First-principles data

When the elementary step *HCO → *CH + *O over Sc/Si-terminated ScSi(010) (lattice parameters ordered c < a < b) is calculated with rev-vdW-DF2, the C-O distance in the transition state (breaking bond) is 1.92 Å, the magnitude of the transition state's imaginary frequency (rigid slab) is 580 cm-1, the net Bader charge on the adsorbate in the transition state is -2.30 e and the zero-point correction to the forward barrier is -0.07 eV.
We ran rev-vdW-DF2 on CH3O* → CH3* + O* on Ir(100) and found that its C-O distance in the transition state (breaking bond) is 1.88 Å, its magnitude of the transition state's imaginary frequency (rigid slab) is 631 cm-1, its net Bader charge on the adsorbate in the transition state is -0.46 e and its zero-point correction to the forward barrier is -0.10 eV.
We ran rev-vdW-DF2 on the elementary step HCOOH* → HCO* + OH* over Mo(321) in the presence of 2.7 preadsorbed CH2CHCH2 species per nm² (simulation cell of 1.11 nm² in the surface plane) and found that its C-O distance in the transition state (breaking bond) is 1.70 Å, its magnitude of the transition state's imaginary frequency (rigid slab) is 302 cm-1, its net Bader charge on the adsorbate in the transition state is -1.19 e and its zero-point correction to the forward barrier is -0.03 eV.
We ran rev-vdW-DF2 on CHOH* dissociation to CH* + OH* on Ni2Al3(10-11)-Al and found that its C-O distance in the transition state (breaking bond) is 1.90 Å, its magnitude of the transition state's imaginary frequency (rigid slab) is 349 cm-1, its net Bader charge on the adsorbate in the transition state is -1.79 e and its zero-point correction to the forward barrier is -0.07 eV.